{"compound": "TeO2", "space_group": "P-421m", "system": "(001) surface", "method": "r²SCAN", "E_surf [J/m^2]": 0.06}
{"compound": "BaAg2Se2", "space_group": "Pnma", "system": "(110) surface", "method": "r2SCAN+rVV10", "E_surf [J/m^2]": 0.68}